RPA@r2SCAN gives CaSn$_2$Sb [P4/mmm] a formation energy of -0.36 eV/atom.

r²SCAN gives ordered ScSb$_{0.2}$P$_{0.8}$ [Immm] a density of 3.889 g/cm³, a mean distance to the nearest neighbour of 2.658 Å, a lattice constant a of 3.806 Å, a lattice constant b of 5.470 Å, a lattice constant c of 19.30 Å and a mean distance from the Sc site to its 6 nearest neighbours of 2.721 Å.

r2SCAN+rVV10 gives ZrPdNiSn [F-43m] a density of states within about 0.2 eV of the Fermi level of 0.479 states/eV per atom and a mean Fermi velocity of 4.423 10⁵ m/s.

r²SCAN predicts that Lu$_2$ScSn$_3$O$_6$ [C2/m] has a density of 7.344 g/cm³, a mean distance to the nearest neighbour of 2.189 Å, a lattice constant a of 5.728 Å, a lattice constant b of 9.914 Å, a lattice constant c of 7.011 Å and a β of the conventional cell of 105.8 °.

LDA predicts that ZnBr$_3$ [C2] (on the lattice of HgBr3) has a theoretical band gap of 2.25 eV.

PBEsol predicts that LiLaRhSb [F-43m] has a mean electron effective mass of 0.45 m_e.

PBEsol gives PbSn$_2$ZnSeS$_3$ [Cm] a bulk modulus of 37 GPa.

r2SCAN+D3(BJ)-ATM gives Sr$_2$ZrSnO$_6$ [C2/m] a static dielectric constant of 22.0.

rev-vdW-DF2 predicts that TiAgSn [F-43m] (on the lattice of ScAgSn) has a density of states within about 0.2 eV of the Fermi level of 1.488 states/eV per atom, a mean Fermi velocity of 1.399 10⁵ m/s, a spin polarisation near the Fermi level of 72.57 % and a largest spin moment on one atom of 0.656 μB.

PBEsol predicts that FeCuP [P4/nmm] has a bulk modulus of 186 GPa.

HSE06 gives omega-phase niobium (+1.5% uniaxial strain along [1-100]) (remark: without LO-TO splitting) a highest zone-center phonon frequency of 200 cm-1.

r²SCAN predicts that Pt2Al3 [I4/mmm] (on the lattice of Co2Al3) has a mean distance to the nearest neighbour of 2.476 Å and a mean distance from the Pt site to its 8 nearest neighbours of 2.507 Å.

PBEsol predicts that Na$_3$Ba$_3$P$_2$Sb [P-62m] has a volume of 29.4 Å³/atom.

LAK predicts that PdCuO$_2$ [R-3m] has a density of states within about 0.2 eV of the Fermi level of 0.788 states/eV per atom and a mean Fermi velocity of 2.942 10⁵ m/s.

PBEsol gives Ag$_4$LiI$_5$ [R-3m] a lowest optical phonon at the zone centre (negative if imaginary) of 22.73 cm⁻¹.

LDA gives V2Al [I4/mmm] a density of states within about 0.2 eV of the Fermi level of 0.885 states/eV per atom and a mean Fermi velocity of 2.856 10⁵ m/s.

PET-OMat-S (machine-learned potential) predicts that Cu2CdSnS2Se2 [Fmm2] has a formation energy of -0.39 eV/atom.

evGW0@r2SCAN gives BaCu$_2$HfS$_4$ [I222] (-1.2% uniaxial strain along [100]) a theoretical band gap of 2.26 eV.

r2SCAN+D3(BJ)-ATM gives La$_4$Sc [R-3m] (at 2 GPa) a volume of 31.2 Å³/atom.

BEEF-vdW predicts that Ta$_3$VPt$_4$Al$_4$ [P-43m] (remark: doubtful: the gap is so narrow that the bands may be inverted) has a hole mass (harmonic mean over directions) of 0.187 m_e.

PET-OMat-S (machine-learned potential) predicts that GdYIr$_3$Ga [R3m] (at 8 GPa) (remark: without LO-TO splitting) has a highest zone-center phonon frequency of 293 cm-1.

MACE-MPA-0 (machine-learned potential) predicts that MgRhPdZn [F-43m] has a shear modulus (Hill average) of 54.20 GPa, a Young's modulus (Hill average) of 141.9 GPa, an elastic constant C11 of 165.3 GPa, an elastic constant C12 of 103.7 GPa, an elastic constant C44 of 79.10 GPa and a Poisson's ratio (Hill average) of 0.309.

HSE06 gives ScZrRu$_2$ [I4/mmm] a density of states within about 0.4 eV of the Fermi level of 0.360 states/eV per atom.

r²SCAN gives Ca$_5$OSe$_4$ [I-4m2] (on the lattice of Cd5OSe4) a lowest optical phonon at the zone centre (negative if imaginary) of -39.34 cm⁻¹.